YPdIn [P-62m] was studied in TM, where its volume equals 21.4 Å³ per atom.
Within revTPSS, trigonal S1 Sc2 [P3̄m1] is found to have a computed band gap of 0.00 eV.